crystal; case; theory; remark; atomic s spin population ρs in the PAW sphere [electrons]; atomic p spin population (PAW sphere) [electrons]; d-orbital spin population in the atom's PAW sphere [electrons]
amorphous InGaZnO4 generated with a cooling rate of 3 K/ps; "In atom (neighbours O at 2.06, 2.11, 2.13, 2.20, 2.26 and 2.39 Å; nearest metal In at 3.07 Å; 5.12 Å from the defect) at an O vacancy (charge +1; the missing O was bonded to 1 In, 1 Ga and 2 Zn; nearest metals Ga at 1.8 Å, Zn at 2.1 Å, Zn at 2.5 Å, In at 2.6 Å and Ga at 3.5 Å)"; r2SCAN; "a learned potential made the glass; it may ionize in a larger cell; this form is never the stable one in HSE06"; 0.003; 0.002; 0.000